Simulation summary

Within LDA, SiC (silicon carbide) (Pmma, orthorhombic) is found to have a minimum optical phonon frequency ω_min at the Γ point (imaginary modes negative) of 250.0 cm⁻¹. Within LDA, SnGeTe2 (Pm) is found to have a minimum optical phonon frequency ω_min at the Γ point (imaginary modes negative) of 44.26 cm⁻¹. chalcopyrite silver indium selenide (I4̄2d, tetragonal) (-2% biaxial strain in the (001) plane) was studied in PET-OMat-S (machine-learned potential), where its minimum optical phonon frequency ω_min at the Γ point (imaginary modes negative) equals 25.55 cm⁻¹. Ge1 Si3 Ta1 Zr3 (Pm, monoclinic) was studied in PET-MAD-S 1.6 (machine-learned potential), where its minimum optical phonon frequency ω_min at the Γ point (imaginary modes negative) equals 110.1 cm⁻¹. Al2 N4 Sc1 Y1 (P2/m, monoclinic) (-0.5% biaxial strain in the (001) plane) was studied in LDA, where its minimum optical phonon frequency ω_min at the Γ point (imaginary modes negative) equals 127.9 cm⁻¹. A sheet of BN (+1.5% biaxial strain in its plane) was studied in PBE, where its minimum optical phonon frequency ω_min at the Γ point (imaginary modes negative) equals 804.5 cm⁻¹. wurtzite SiGe (P63mc) (+2.4% uniaxial strain along [11-20]) was studied in LDA, where its minimum optical phonon frequency ω_min at the Γ point (imaginary modes negative) equals 70.60 cm⁻¹. 2H-tungsten diselenide (+2% biaxial strain in the (0001) plane) was studied in LDA, where its minimum optical phonon frequency ω_min at the Γ point (imaginary modes negative) equals 24.39 cm⁻¹. HgLi5 (P-6m2) was studied in PET-OMAD-S (machine-learned potential), where its minimum optical phonon frequency ω_min at the Γ point (imaginary modes negative) equals 47.13 cm⁻¹. TiMo3N4 (P-6m2) was studied in PET-OMat-S (machine-learned potential), where its minimum optical phonon frequency ω_min at the Γ point (imaginary modes negative) equals 117.3 cm⁻¹. Within LDA, Al1 As1 B1 N1 (R3m, rhombohedral) is found to have a minimum optical phonon frequency ω_min at the Γ point (imaginary modes negative) of 156.3 cm⁻¹. Within CHGNet 0.3.0 (machine-learned potential), Hf2 Nb1 O8 Ti1 (P4̄2m, tetragonal) is found to have a minimum optical phonon frequency ω_min at the Γ point (imaginary modes negative) of 70.39 cm⁻¹. SnSi7Ge8 (Cm) was studied in MACE-MPA-0 (machine-learned potential), where its minimum optical phonon frequency ω_min at the Γ point (imaginary modes negative) equals 57.81 cm⁻¹. Within GFN1-xTB (tight binding), Ge1 Si2 (P3̄m1, trigonal) (+2% biaxial strain in the (0001) plane, other dimensions held) is found to have a minimum optical phonon frequency ω_min at the Γ point (imaginary modes negative) of 63.35 cm⁻¹. Au1 Li1 Mg1 Sn1 (F4̄3m, cubic) was studied in MACE-MPA-0 (machine-learned potential), where its minimum optical phonon frequency ω_min at the Γ point (imaginary modes negative) equals 96.22 cm⁻¹. KSrLaTeO6 (F-43m) was studied in PBE, where its minimum optical phonon frequency ω_min at the Γ point (imaginary modes negative) equals -247.6 cm⁻¹.